DFT results

| Formula | Space group | Theory | Result |
|---|---|---|---|
| Ta3Rh | Fm-3m | PBEsol+SOC | mean density of states in a window of roughly ±0.2 eV centred on EF 0.547 states/eV per atom |
| CaCdF4 | I41/amd | WC | Debye temperature from elastic constants 367.7 K |